Computed values

compound	symmetry	system	method	remark	result
Au2Ag3	Immm	-	DFT (r2SCAN)	-	ΔHf -0.1 eV atom⁻¹
CaLaIrNi	Amm2	-	PET-OMat-S (machine-learned potential)	-	lowest q = 0 optical phonon frequency ν_opt (minus sign if imaginary) 80.13 cm-1
Fe3Pd	Immm	-	mBEEF	-	density of electronic states g(E) within roughly 0.2 eV on either side of the Fermi level 0.650 states/eV per atom; average vF 4.157 10⁵ m/s; spin polarization around the Fermi energy -60.12 %; maximum atom-resolved spin moment 2.909 Bohr magnetons
CoGaAl	P42/mmc	-	M06-SX	-	calculated band gap 0.0 eV
Mg4ZnSe2Te3	Cm	-	DFT (r2SCAN)	-	CBM effective mass 0.21 m_e
Sr5La	P4/mmm	-	DFT-PBEsol	-	lowest q = 0 optical phonon frequency ν_opt (minus sign if imaginary) 35.12 cm-1
V2Cu	Fmmm	+2.4% biaxial strain parallel to (001), zero out-of-plane strain	DFT (r2SCAN)	doubtful: the k-mesh, or the interpolation on it, may be too coarse	density of electronic states g(E) within roughly 0.2 eV on either side of the Fermi level 0.826 states/eV per atom
Sr12Si3GeO4	Pm	+1.5% uniaxial strain along [001]	hybrid DFT (HSE06)	-	calculated band gap 0.9 eV